monoclinic Bi4GeSnTe8 [C2/m, no. 12], freestanding sheet, 2-layer stack; r2SCAN+rVV10; VBM depth below vacuum 5.16 eV